[TASK] CsPrS2 (R-3m), (11-20) surface, 4.2 Å film: conduction band minimum below the vacuum level = 2.45 eV
[r²SCAN] ordered Mg0.5Cd0.5Te (R3m), (11-20) facet, thickness t = 6.9 Å: conduction band minimum below the vacuum level = 3.31 eV
[GAM] Ga1 In1 Se3 (P21/m), sheet, 4 ML: conduction band minimum below the vacuum level = 4.70 eV
[r²SCAN] ordered Ga0.5Al0.5As0.5Sb0.5 (Pmm2), (100) facet, thickness t = 10.5 Å: conduction band minimum below the vacuum level = 4.22 eV
[HSE06] Br6 Cs2 Ge1 (Fm-3m), (110) facet, thickness t = 7.5 Å: conduction band minimum below the vacuum level = 4.66 eV
[HSE06] Ba1 S3 Sn1 (Pnma), (010) facet, thickness t = 7.9 Å: conduction band minimum below the vacuum level = 3.62 eV
[HSE03] Zr2S3Se (C2/m), sheet, 1 layer: conduction band minimum below the vacuum level = 5.12 eV
[r²SCAN] Cs1 H1 S1 (I4/m), (101) facet, thickness t = 18.0 Å: conduction band minimum below the vacuum level = 0.75 eV
[PBEsol] Sr2PdO4 (Pbam), (010) surface, 9.8 Å film: conduction band minimum below the vacuum level = 3.13 eV
[PBEsol] ordered Mg0.5Zn0.5Te (I-42d), (110) facet, thickness t = 15.5 Å: conduction band minimum below the vacuum level = 3.47 eV
[PBEsol] Ba1 In2 Te4 (P4/nbm), (101) facet, thickness t = 13.6 Å: conduction band minimum below the vacuum level = 4.23 eV
[SG4] Cd1 O3 Sn1 (P21/m), (010) facet, thickness t = 6.5 Å: conduction band minimum below the vacuum level = 4.88 eV
[HSE06] GaS (Pnnm), (001) surface, 10.9 Å film: conduction band minimum below the vacuum level = 3.75 eV
[HISS+SOC] CsAu2F7 (C2/c), (001) surface, 9.4 Å film: conduction band minimum below the vacuum level = 4.74 eV
[LDA] Li1 S1 Sb1 (P21/m), (100) facet, thickness t = 8.8 Å: conduction band minimum below the vacuum level = 4.22 eV
[HSE06] Ca2 O4 Si1 (C2/c), (001) facet, thickness t = 11.9 Å: conduction band minimum below the vacuum level = 2.05 eV
[HSE06+D3(BJ)] ordered W0.6Mo0.4S1.4Se0.6 (Cm), sheet, 2 ML (remark: doubtful): conduction band minimum below the vacuum level = 3.64 eV
[TASK] ordered Mg0.5Hg0.5S (Pmc21), (010) facet, thickness t = 21.0 Å: conduction band minimum below the vacuum level = 4.11 eV
[optB86b-vdW] Ge2 N4 Si1 (P21/m), (010) facet, thickness t = 7.6 Å: conduction band minimum below the vacuum level = 5.03 eV
[HSE12] ordered PbSe0.5Te0.5 (Pmmn), (100) facet, thickness t = 13.3 Å: conduction band minimum below the vacuum level = 3.68 eV
[rVV10] ordered MoS0.5SeTe0.5 (C2/m), sheet, 2 ML: conduction band minimum below the vacuum level = 4.76 eV
[r²SCAN] Cd1 Te3 Zn2 (Imm2), (010) facet, thickness t = 13.2 Å: conduction band minimum below the vacuum level = 3.58 eV
[rMS-RPBEl] Bi2 S2 Se1 (Immm), (100) facet, thickness t = 12.2 Å: conduction band minimum below the vacuum level = 3.66 eV
[r²SCAN] Al1 Hf1 Nb1 O6 (P42nm), (100) facet, thickness t = 4.7 Å: conduction band minimum below the vacuum level = 4.14 eV